detailed balance with unit sticking on r²SCAN+rVV10//rev-vdW-DF2 predicts that Zn(C₂H₅)(acac)/Ru(0001) (acac: acetylacetonate) (remark: the same calculation in rev-vdW-DF2 missed its lab check on binding energies) has a log10(k_des/s⁻¹) at 200 °C of -15.1, a log10(k_des/s⁻¹) at 300 °C of -9.0 and a log10(k_des/s⁻¹) at 400 °C of -4.7.
detailed balance with unit sticking on rev-vdW-DF2 gives SiCl₃OH on Si-terminated hexagonal MoSi₂(101̄1) (remark: this method missed its lab check on binding energies) a log10(k_des/s⁻¹) at 200 °C of 11.4, a log10(k_des/s⁻¹) at 300 °C of 12.3 and a log10(k_des/s⁻¹) at 400 °C of 12.8.
detailed balance with unit sticking on optB88-vdW//rev-vdW-DF2 gives SiH₃I adsorbed on the NiSi (010) facet terminated by nickel and silicon (b axis shortest, c axis longest) (remark: the same calculation in rev-vdW-DF2 missed its lab check on binding energies; some starts fell apart, so it may be short-lived) a log10(k_des/s⁻¹) at 200 °C of 6.1, a log10(k_des/s⁻¹) at 300 °C of 7.9 and a log10(k_des/s⁻¹) at 400 °C of 9.2.
detailed balance with unit sticking on r²SCAN+rVV10//rev-vdW-DF2 gives CH₃CCH/NiSi₂(111) (Si-terminated) (remark: the same calculation in rev-vdW-DF2 missed its lab check on binding energies) a log10(k_des/s⁻¹) at 200 °C of -2.9, a log10(k_des/s⁻¹) at 300 °C of 0.7 and a log10(k_des/s⁻¹) at 400 °C of 3.2.
detailed balance with unit sticking on RPBE//rev-vdW-DF2 gives SiH₃CH₃ on Si/Ti-terminated Ti₅Si₃(0001) (remark: the same calculation in rev-vdW-DF2 missed its lab check on binding energies; its magnetic state may differ from rev-vdW-DF2's; the program warned about an electronic state) a log10(k_des/s⁻¹) at 200 °C of -0.2, a log10(k_des/s⁻¹) at 300 °C of 2.8 and a log10(k_des/s⁻¹) at 400 °C of 4.9.
detailed balance with unit sticking on r²SCAN+rVV10//rev-vdW-DF2 gives SiCl₃CH₃ on the Si-terminated C49-TiSi₂(021) surface (a < c < b) (remark: the same calculation in rev-vdW-DF2 missed its lab check on binding energies) a log10(k_des/s⁻¹) at 200 °C of 12.5, a log10(k_des/s⁻¹) at 300 °C of 13.0 and a log10(k_des/s⁻¹) at 400 °C of 13.4.
detailed balance with unit sticking on r²SCAN+rVV10//rev-vdW-DF2 predicts that AlClI₂ on Al/Ir-terminated IrAl(110) (remark: the same calculation in rev-vdW-DF2 missed its lab check on binding energies) has a log10(k_des/s⁻¹) at 200 °C of -19.7, a log10(k_des/s⁻¹) at 300 °C of -13.3 and a log10(k_des/s⁻¹) at 400 °C of -8.8.
detailed balance with unit sticking on rev-vdW-DF2 predicts that HBr adsorbed on the Si-terminated TiSi(210) surface (b < c < a) (remark: this method missed its lab check on binding energies) has a log10(k_des/s⁻¹) at 200 °C of 9.5, a log10(k_des/s⁻¹) at 300 °C of 10.3 and a log10(k_des/s⁻¹) at 400 °C of 10.9.
detailed balance with unit sticking on optB88-vdW//rev-vdW-DF2 predicts that SiF2I2 adsorbed on Co/Si-terminated CoSi(100) (remark: the same calculation in rev-vdW-DF2 missed its lab check on binding energies) has a log10(k_des/s⁻¹) at 200 °C of 4.1, a log10(k_des/s⁻¹) at 300 °C of 6.3 and a log10(k_des/s⁻¹) at 400 °C of 7.8.
detailed balance with unit sticking on optB88-vdW//rev-vdW-DF2 predicts that Mo(CO)₆ on Mo(321) (remark: the same calculation in rev-vdW-DF2 missed its lab check on binding energies; some starts fell apart, so it may be short-lived) has a log10(k_des/s⁻¹) at 200 °C of -33.5, a log10(k_des/s⁻¹) at 300 °C of -24.2 and a log10(k_des/s⁻¹) at 400 °C of -17.7.
detailed balance with unit sticking on r²SCAN+rVV10//rev-vdW-DF2 gives AlCl3 adsorbed on Al-terminated RuAl(100) (remark: the same calculation in rev-vdW-DF2 missed its lab check on binding energies) a log10(k_des/s⁻¹) at 200 °C of -10.5, a log10(k_des/s⁻¹) at 300 °C of -5.8 and a log10(k_des/s⁻¹) at 400 °C of -2.5.
detailed balance with unit sticking on r²SCAN+rVV10//rev-vdW-DF2 predicts that cyclo[CH(SiCl3)CHCHCHCH] adsorbed on Si-terminated NbSi2(10-12) (remark: the same calculation in rev-vdW-DF2 missed its lab check on binding energies) has a log10(k_des/s⁻¹) at 200 °C of 3.1, a log10(k_des/s⁻¹) at 300 °C of 5.9 and a log10(k_des/s⁻¹) at 400 °C of 7.8.
detailed balance with unit sticking on r²SCAN+rVV10//rev-vdW-DF2 predicts that CH₃C(CH₂)OH on Rh(111) (remark: the same calculation in rev-vdW-DF2 missed its lab check on binding energies; the slab's lower magnetic state isn't used) has a log10(k_des/s⁻¹) at 200 °C of 0.9, a log10(k_des/s⁻¹) at 300 °C of 3.8 and a log10(k_des/s⁻¹) at 400 °C of 5.9.
detailed balance with unit sticking on optB88-vdW//rev-vdW-DF2 predicts that cyclo[CH2CH2CH2CHCH] adsorbed on Si-terminated CoSi2(111) (remark: the same calculation in rev-vdW-DF2 missed its lab check on binding energies) has a log10(k_des/s⁻¹) at 200 °C of 10.7, a log10(k_des/s⁻¹) at 300 °C of 11.9 and a log10(k_des/s⁻¹) at 400 °C of 12.8.
detailed balance with unit sticking on r²SCAN+rVV10//rev-vdW-DF2 predicts that CH₃CHO on Cu(111) (remark: the same calculation in rev-vdW-DF2 missed its lab check on binding energies) has a log10(k_des/s⁻¹) at 200 °C of 10.7, a log10(k_des/s⁻¹) at 300 °C of 11.5 and a log10(k_des/s⁻¹) at 400 °C of 12.0.
detailed balance with unit sticking on r²SCAN+rVV10//rev-vdW-DF2 gives SiF(CH₃)₃ on Ir(111) (remark: the same calculation in rev-vdW-DF2 missed its lab check on binding energies) a log10(k_des/s⁻¹) at 200 °C of 9.8, a log10(k_des/s⁻¹) at 300 °C of 10.6 and a log10(k_des/s⁻¹) at 400 °C of 11.2.